DFT results

crystal; system; functional; remark; intrinsic coercive field from the maximum slope of the switching path, forward [MV/cm]; intrinsic coercive field from max. dE/dP along the path, backward switching [MV/cm]
polar orthorhombic (Pca21) HfO2 with Ce on 6.25% of the cation sites; (001) film at -3% biaxial strain, one quasi-random Hf30Ce2O64 cell, uniform polarization reversal with oxygen crossing the cation planes, through Pbcm; PBEsol; "the same calculation in r2SCAN+rVV10 missed its lab check; real films switch at far lower fields"; 19.3; 19.2